First-principles data

* rhombohedral CClF3 (space group R3m): the Bethe-Salpeter equation for an X-ray absorption spectrum (on r²SCAN's bands) BSE absorption cross-section at the first Cl K-edge peak 0.35 Mb
* monoclinic TlPbCuSiO4 (space group Pc): r²SCAN+U volume 16.5 A^3/atom
* orthorhombic Mg3Ga2Sb2TeSe2 (space group Imm2): r²SCAN+rVV10 magnetization M 0.00 μ_B/atom
* orthorhombic In4Te2S (space group Pnnm): r²SCAN+rVV10 crystallographic density D_x 5.90 g cm⁻³, E_hull (compound itself excluded from the hull) 39 meV atom⁻¹, crystal binding energy relative to isolated atoms 3.08 eV/atom
* Ni2Al3Si (space group R3m): r2SCAN shear modulus G 60 GPa, modulus of elasticity in tension 158 GPa
* monoclinic Ag2In2Mo9Se11 (silver indium molybdenum selenide) (space group C2/c): HSE06 computed E_g (direct) 1.36 eV, crystallographic density D_x 6.90 g cm⁻³, E_hull (compound itself excluded from the hull) 2 meV atom⁻¹
* Hf2TaPt6 (space group P4/mmm), (103) surface: r2SCAN surface energy 2.37 J/m2
* orthorhombic Mn2Fe3Co3 intermetallic (space group Pmmm): r2SCAN maximum local magnetic moment 3.26 μ_B, saturation magnetization 2.45 T, magnitude of the spin polarisation of the Fermi-level density of states 35 %, lowest energy among non-FM spin configurations, referenced to FM 78 meV per magnetic atom